Formula, Symmetry, Method, Plasma frequency [eV], Root mean square (RMS) electron velocity on the Fermi surface [×10⁵ m/s], ρ·λ [×10⁻¹⁶ Ω m²], Minimum unscreened plasma frequency [eV], "ωp,max [eV]", Resistivity scaling figure of merit ρλ for the best axis [×10⁻¹⁶ Ω m²]
K₃BaCe₂O₆, C2/m, r2SCAN+U, 0.22, 0.20, 222, 0.06, 0.26, 153
Ti₃TaFe, C2/m, r2SCAN, 2.88, 2.10, 13.9, 1.87, 4.16, 7.36